DFT results

With r2SCAN, we obtain for Fe4Pt5 in I4/mmm a volume of 14 Å³ per atom. With PBEsol, we obtain for monoclinic K3NaZn2Se4 in Cm, #8 a formation energy of -1.0 eV per atom. With HISS+SOC, we obtain for trigonal InBiCl6 in P312, #149 a calculated smallest direct gap of 3.944 eV. Calculations on trigonal Ga2BAs3 in P3m1, #156 with PBEsol (remark: without LO-TO splitting) yield a highest zone-center phonon of 626 cm⁻¹. Calculations on tetragonal TiGeO4 in I-4m2, #119 (+2% equibiaxial strain in (001)) with rigid-ion Morse (force field) yield an energy relative to the unstrained cell of 8.811 meV/atom and a mean in-plane stress, positive in tension of 6.406 GPa. With r2SCAN, we obtain for orthorhombic Co2ZnSi in Cmmm, #65 a lattice constant a of 3.821 Å, a lattice constant b of 3.824 Å, a lattice constant c of 5.920 Å, a density of 8.116 g/cm³, a mean distance to the nearest neighbour of 2.371 Å and a mean distance from Si to its 8 nearest neighbours of 2.323 Å. Calculations on hexagonal titanium orthosilicate in P6_3mc, #186 with HSE06 yield a volume of 20 Å³ per atom. With HISS, we obtain for tetragonal MgCdZn2O4 in P-42m, #111 a calculated band gap of 3.3 eV. With PBEsol+DMFT, we obtain for tetragonal HfCo2Au in P4/mmm, #123 a largest lasting moment of a d shell in the paramagnet of 0.373 μB, a largest instantaneous moment of a d shell of 1.444 μB and a mass enhancement of the quasiparticles of 1.728. Calculations on In2Al3As5 in R3m with r2SCAN yield a formation energy of -0.5 eV per atom. With PBEsol+SOC, we obtain for hexagonal YPtAs in P-6m2, #187 a volume of 20 Å³ per atom. With revTPSS, we obtain for tetragonal WRuIr2 in I-4m2, #119 (constrained to the WRuNi2 lattice) a density of states within about 0.2 eV of the Fermi level of 0.606 states/eV per atom and a mean Fermi velocity of 5.771 10⁵ m/s. Calculations on tetragonal Ca4AsSe2Cl in I4/mmm, #139 with PBEsol yield an elastic constant C44 of 24.12 GPa, a Poisson's ratio (Hill average) of 0.226, a longitudinal speed of sound in a polycrystal of 4.970 km/s, a transverse speed of sound in a polycrystal of 2.959 km/s and an elastic Debye temperature of 332.8 K. Calculations on rhombohedral RbTlSn2Cl6 in R3, #146 with PBEsol yield a bulk modulus of 12 GPa. With HSE06, we obtain for tetragonal Ba5SrZn2 in I4/mmm, #139 a formation energy of -0.1 eV per atom. Calculations on hexagonal LiBaAs in P-6m2, #187 with PET-OMAD-S (machine-learned potential) yield a bulk modulus of 35 GPa.